DFT results

formula; theory; remark; thermodynamic threshold energy at 0 K [eV]
gas-phase dissociative ionization e⁻ + Hf(NMe2)3(OiPr) → Hf(NMe2)3⁺ + OiPr + 2 e⁻; r2SCAN-D4//ωB97X-D3(BJ); not checked against measurements; 10.39